Calculated properties

| Crystal | Symmetry | Case | Functional | Remark | Result |
|---|---|---|---|---|---|
| SrRuIrO6 | P312 | neutral strontium self-interstitial, supercell size: 27 atoms | r²SCAN+rVV10 | doubtful | total magnetization of the cell 5 μ_B; maximum spin magnetic moment on a single atom 1.449 μ_B |
| In4Ga3P6As | R3m | germanium substituting for phosphorus (site 1 of 6), 1 of 18 replaced | MS1 | doubtful: the moment doesn't fit the electron count, so bands are partly filled on this k-mesh | total magnetization of the cell 0.555 μ_B; maximum spin magnetic moment on a single atom 0.063 μ_B |
| Sr2CoCuP2 | P-6m2 | neutral missing phosphorus atom (next to 3 Cu), supercell size: 24 atoms | TM | doubtful | total magnetization of the cell 3.62 μ_B |
| NbRh | P4/mmm | manganese substituting for rhodium, 1 of 16 replaced | PBEsol | doubtful | total magnetization of the cell 2.368 μ_B |
| GaAlBN3 | Cmc21 | neutral boron self-interstitial, supercell size: 24 atoms | PBEsol | - | total magnetization of the cell 1 μ_B; maximum spin magnetic moment on a single atom 0.113 μ_B |
| wolframite-type magnesium molybdate | - | titanium substituting for molybdenum, 1 of 4 replaced | PBEsol | - | total magnetization of the cell 2 μ_B; maximum spin magnetic moment on a single atom 0.370 μ_B |
| ordered In0.25Al0.75As0.125Sb0.875 | P3m1 | neutral missing antimony atom (site 5 of 7), supercell size: 48 atoms | r²SCAN+D3(BJ)-ATM | doubtful | total magnetization of the cell 1 μ_B; maximum spin magnetic moment on a single atom 0.143 μ_B |
| Ti2Si3C5 | I-4m2 | boron substituting for carbon (next to 2 Si and 2 Ti), 1 of 25 replaced | PBEsol | - | total magnetization of the cell 1 μ_B; maximum spin magnetic moment on a single atom 0.251 μ_B |
| ZrBr2I2 | P-1 | neutral missing bromine atom, supercell size: 30 atoms | r²SCAN+D3(BJ) | - | total magnetization of the cell 1 μ_B; maximum spin magnetic moment on a single atom 0.330 μ_B |
| YCuF6 | R-3 | Cd substituting for Cu, 1 in 4 | r2SCAN | - | total magnetization of the cell 7 μ_B; maximum spin magnetic moment on a single atom 1.269 μ_B |
| rocksalt magnesium selenide | Fm-3m | molybdenum substituting for magnesium, 1 of 27 replaced | PBEsol | doubtful: the moment doesn't fit the electron count, so bands are partly filled on this k-mesh | total magnetization of the cell 2.746 μ_B; maximum spin magnetic moment on a single atom 1.955 μ_B |
| NaBC | P63/mmc | strontium substituting for sodium, 7.14% Sr doping | HSE06 | doubtful | total magnetization of the cell 0.000 μ_B; maximum spin magnetic moment on a single atom 0.000 μ_B |
| In6Ga2Te3Se5 | P3m1 | neutral In vacancy (site 3 of 6), 48-atom cell | HISS | doubtful | total magnetization of the cell 1 μ_B |
| MgVSiO5 | Cc | neutral missing magnesium atom, supercell size: 32 atoms | r2SCAN | - | total magnetization of the cell 2 μ_B; maximum spin magnetic moment on a single atom 0.775 μ_B |
| K2Ca2SbBi | P4mm | neutral missing potassium atom (next to 1 Sb), supercell size: 24 atoms | LDA | doubtful | total magnetization of the cell 0.001 μ_B; maximum spin magnetic moment on a single atom 0.000 μ_B |
| monoclinic lanthanum vanadate | - | tin substituting for vanadium, 1 of 4 replaced | PBEsol+SOC | - | total magnetization of the cell 0.995 μ_B; maximum spin magnetic moment on a single atom 0.531 μ_B; largest orbital moment magnitude on any atom 0.001 μ_B |